* Co₅GaBC in Imm2: PBEsol mean distance from C to its 7 nearest neighbours 1.983 Å